Simulation summary

CoCu2Al3 [P3m1], (11-20) face, 4.1 Å thick
functional: r2SCAN+rVV10
density of states within about 0.2 eV of the Fermi level: 0.377 states/eV per atom
spin polarisation near the Fermi level: -6.38 %
largest spin moment on one atom: 1.733 μB

Mg9In2Al [P4/mmm], neutral Al self-interstitial, 48 atoms per supercell
functional: r2SCAN
largest shift of a host atom: 1.238 Å

Ti2NbRu6Al3 [P-3m1], (10-10) face, 11.1 Å thick
functional: r2SCAN
mean distance to the nearest neighbour: 2.545 Å
distance between the film's outermost nuclei: 9.812 Å
shortest distance between two atoms: 2.390 Å

Cd2Hg2SiGeSe8 [C2]
functional: r2SCAN
formation energy: -0.47 eV per atom

tetragonal zircon BiVO4, Er at the Bi position, 1-in-6 replacement
functional: DD-RSH-CAM
computed gap between filled and empty levels: 4.519 eV
net spin moment of the cell: 3 μB
largest spin moment on one atom: 3.005 μB

Ba2SrIn2As2P2 [Cm]
functional: PBEsol
energy of mixing from Ba2SrIn2As4 and Ba2SrIn2P4 in the C2/m structure: 4.085 meV/atom

ZrPd6Au2 [C2/m], (100) face, 8.4 Å thick
functional: EAM (force field)
surface energy: 1.54 J/m²

RbK2PtO4 [I-4m2]
functional: MACE-MPA-0 (machine-learned potential)
remark: without LO-TO splitting
highest zone-center phonon frequency: 674 cm⁻¹

tetragonal LaVO4 [I41/amd], Pt at the vanadium position, 25% Pt substitution
functional: LDA
computed gap between filled and empty levels: 0.000 eV

Cu2CoSnS4 [I-42m]
functional: r2SCAN
largest spin moment on one atom: 2.304 μB

B11 TiAu [P4/nmm], Co substituting for Ti, 1 in 16
functional: HSE06
remark: doubtful: the cells may be in different spin or electronic states, so their differences needn't come from the stated change
density of states within about 0.4 eV of the Fermi level: 0.417 states/eV per atom

Sc4SiPS2, (100) film, about 10 Å thick, with Lu for the outermost Sc
functional: SOGGA
remark: doubtful
density of states within about 0.2 eV of the Fermi level: 0.255 states/eV per atom

Mn2CoS3O3 [Cm]
functional: rVV10
volume: 13.8 Å³ per atom

CdHg2ZnS4 [I-42m], Ga at the Zn position, 1-in-4 replacement
functional: r2SCAN
substitution energy: 0.77 eV

Sc3AuO6 [P-1]
functional: N12-SX
computed band gap: 3.76 eV

GaAl3N3Sb, neutral Al monovacancy (site 3 of 3) in a sheet, 32 atoms per supercell
functional: HISS
remark: doubtful
work function: 4.67 eV

β2-Na2UF6, neutral Na monovacancy, 27 atoms per supercell
functional: r2SCAN-L
net spin moment of the cell: 5 μB
largest spin moment on one atom: 1.645 μB

FeSeS [P21/c]
functional: HSE06
formation energy: -0.32 eV per atom

VInF3 [C2/m], (110) face, 11.1 Å thick
functional: r2SCAN+D3(BJ)-ATM
net magnetic moment: 0.51 μB per atom

Mg7In [C2/m], Ag at the In position, 1-in-4 replacement
functional: PBEsol
density of states within about 0.4 eV of the Fermi level: 0.419 states/eV per atom

TiRu4Ge3 [I4/mmm], (100) face, 8.5 Å thick
functional: r2SCAN
work function: 4.71 eV

InAl2BAs4 [R3m], (11-20) face, 5.9 Å thick
functional: HSE06
electron affinity: 4.40 eV

Sc3IrRh2Sn3 [P-62m], (10-10) face, 12.8 Å thick
functional: LDA
density of states within about 0.2 eV of the Fermi level: 0.684 states/eV per atom

Sr2ZnPBi [P21/m]
functional: PBEsol
bulk modulus: 34 GPa